First-principles data

| crystal | space group | case | method | remark | result |
|---|---|---|---|---|---|
| half-Heusler TiPtSn | F-43m | - | Meep, on r2SCAN with the gap of HSE06 | - | WGP ER (λ = 193 nm) 25.6 dB; transmission of the wire grid at 193 nm 33 % |
| HfSbTe | C2/m, No. 12 | - | DFT-r2SCAN | - | bulk modulus B0 82 GPa |
| BeCd3S4 | Pmn2_1, No. 31 | temperature: 300 | DFT-r2SCAN | - | lattice contribution to the thermal conductivity at 300 K, maximized over direction (Boltzmann equation, r2SCAN functional) 5.85 W m-1 K-1; isotopically pure average lattice thermal conductivity at 300 K (r2SCAN, BTE) 5.74 W m-1 K-1; four-phonon scattering fraction for heat-carrying modes at 300 K from the Boltzmann transport equation with r2SCAN 12.6 %; Λ50 at 300 K (phonon BTE, r2SCAN) 159.6 nm; lattice thermal conductivity along the a axis at 300 K from the Boltzmann transport equation with r2SCAN 5.61 W m-1 K-1; r2SCAN lattice thermal conductivity κL in the b direction at 300 K from the phonon Boltzmann equation 5.30 W m-1 K-1 |
| InYTe3 | R3m, No. 160 | - | r2SCAN+rVV10 | - | lowest optical phonon frequency at Γ -3 cm^-1; highest zone-centre vibrational frequency including the LO shift 198 cm^-1 |
| Zr3PbN | Cmcm | - | Ziman's formula (on r2SCAN's electron-phonon coupling, with PBEsol's spin-orbit correction) | - | (1/ρ)(dρ/dT) of the phonon-limited resistivity at 300 K in r2SCAN with any SOC correction 0.368 % per K |
| Y3CoO6 | Cmc21 | - | DFT-r2SCAN | - | enthalpy of formation -3.20 eV atom⁻¹ |
| Hg2MgTe3 | Imm2, No. 44 | - | r2SCAN with spin-orbit coupling | - | r2SCAN k-linear spin-splitting coefficient at the CBM 0.29 eV Å; Rashba contribution to the spin texture at the conduction band edge (r2SCAN) 100 %; single-axis share of the spin texture at the conduction band minimum in r²SCAN 55 %; r²SCAN-calculated overall uniaxial share of spin polarisation at the conduction band edge 55 %; ΔE_valley (VBM, r2SCAN) 0.000 meV |
| AlBaBO4 | P2_1/c, No. 14 | - | DFT-r2SCAN | - | magnetic moment 0.00 μB/atom |
| Sr2Au5Zn5 | Pmmm | (112) surface | DFT-r2SCAN | - | γ_surf 0.89 J/m² |
| Ba2Ti6O11N2 | Cm | - | r2SCANh | - | low-frequency dielectric constant 41.1 |
| AlReSc | Imma, No. 74 | - | DFT-r2SCAN | - | ratio of the two largest principal plasma energies (smaller/larger) 0.98; integrated solar absorptance A_sol of an optically flat surface 41 %; T_vis (daylight, 200 nm thick film) 0.00 %; quasi-static Q_LSPR (−ε1/ε2) at 555 nm 0.01; R at 555 nm 53 %; variation of reflectance R with polarisation at 555 nm 8 points |
| Ti2Si | I4/mmm, No. 139 | - | DFT-r2SCAN | - | elastic shear modulus 48 GPa; Young's modulus (Y) 128 GPa |
| HfCaBr6 | R-3, No. 148 | - | PBE0 | - | enthalpy of formation -1.79 eV atom⁻¹ |
| Ba2Sc2O5 | Pbam | temperature: 300, carriers: electrons, doping: 19 | DFT-r2SCAN | - | AMSET electron mobility along the second-best axis at 300 K 13 cm²/(V s); fraction of electron scattering due to polar phonons in the pure crystal at 300 K 99 %; 1/τ_POP (electrons, pure crystal, 300 K) 104.7 per ps; μe (n = 10¹⁹ cm⁻³, 300 K, AMSET) 19 cm²/(V s); σ (AMSET, ne = 10¹⁹ cm⁻³, T = 300 K) 30 S/cm; n-type PF_max at 300 K (AMSET, best axis) 7.5 μW/(cm K²) |
| InMg2CuS4 | I-42m, No. 121 | - | r2SCAN+rVV10 | - | elastic shear modulus 22 GPa; Young's modulus (Y) 61 GPa |
| In2BaSb4 | Pnma, No. 62 | - | strained cells' levels (r2SCAN, without spin-orbit coupling) | - | electron deformation potential 2.4 eV |
| SnZnCu2Te3Se | Cm, No. 8 | - | Boltzmann equation in r2SCAN+rVV10 | - | ratio of coherence conductivity κc to total lattice thermal conductivity κL at 300 K (BTE with the r2SCAN functional) 1.22 %; mean fractional phonon linewidth ⟨Γ/ω⟩ at T = 300 K from vdW-corrected r²SCAN 1.6 % |
| Y4C5 | Pbam, No. 55 | - | r2SCAN+rVV10 | - | energy width of the hyperbolic regime 0.00 eV; C* 1; perceptual lightness L* 62; red–green coordinate a* 0.00; CIE 1976 colour parameter b* 1; smallest principal plasma frequency ħω_p 2.62 eV |
| TaZr2Te6 | C2/m, No. 12 | - | rev-vdW-DF2 | - | mass per unit volume 7.27 g/cm3; ΔE vs. competing phases 27 meV/atom; total density of states (TDOS) at EF 0.45 per eV per atom |
| AlCa3 | Pm-3m, No. 221 | - | DFT-r2SCAN | - | elastic shear modulus 16 GPa; Young's modulus (Y) 41 GPa |
| HgNi2Y2 | Immm, No. 71 | - | DFT-r2SCAN | - | magnetic moment 0.00 μB/atom |
| Al2Cu4Y | I4/mmm, No. 139 | - | r2SCAN, with independent particles | - | k_film(248 nm) 2.32; n_film(248 nm) 1.32 |
| Ti3O3N2 | Cmcm, No. 63 | - | the Bethe-Salpeter equation for an X-ray absorption spectrum (on r2SCAN's bands) | - | σ_abs at the first N K-edge XAS peak (BSE) 2.50 Mb |
| LiGe2N3 | Cmc2_1, No. 36 | - | r2SCAN with the gap of HSE06, with independent particles | - | k_film(532 nm) 0.00; n_film(532 nm) 2.18 |
| TiRaO3 | Amm2, No. 38 | - | r2SCAN with independent particles and HSE06's gap, where absorption reaches 1 per μm | by direct transitions alone, 0.49 eV above the indirect gap | photon energy at which the absorption coefficient reaches 1 μm⁻¹ 4.65 eV |
| GaInCu2TeS3 | P1, No. 1 | - | AMSET without the carriers' screening of phonons (r2SCAN's bands fitted to HSE06's, with spin-orbit coupling) | - | hole mobility at 600 K (AMSET) 23 cm²/(V s); peak thermoelectric power factor (PF) for holes calculated with AMSET at 600 K 20.5 μW/(cm K²); Seebeck coefficient calculated with AMSET at 600 K and a hole concentration of 10¹⁹ cm⁻³ 440 μV/K; p-type zT_max at 600 K for an assumed κ_lat 0.71; hole drift mobility along the second-best axis at T = 600 K from AMSET 20 cm²/(V s); polar optical phonon scattering rate of holes in the pure crystal at 600 K 88.2 per ps |
| ReNa5O6 | C2/m, No. 12 | - | DFT-r2SCAN | - | enthalpy of formation -1.91 eV atom⁻¹ |
| La4Sb2O9 | P1, No. 1 | - | r2SCANh | - | theoretical min. direct gap 3.67 eV; theoretical Eg (with SOC) 3.41 eV; mass per unit volume 5.21 g/cm3; ΔE vs. competing phases 159 meV/atom |
| InPt2Se3 | P-3m1, No. 164 | - | DFT-r2SCAN | - | mass per unit volume 9.47 g/cm3; ΔE vs. competing phases 13 meV/atom; cohesive energy per atom 4.07 eV atom⁻¹; total density of states (TDOS) at EF 0.23 per eV per atom |
| PtTa | Pmma, No. 51 | - | phonons alone in PBEsol, at 300 K, with spin-orbit coupling | - | ρph(300 K) with SOC 21.70 μΩ·cm; electron MFP at 300 K, SOC included 5.1 nm |
| HfSb | Cmcm | - | vdW-DF-cx | - | theoretical E_gap 0.00 eV |
| PbIn3Cs | Cmcm, No. 63 | - | r2SCAN+rVV10 | - | magnetic moment 0.00 μB/atom |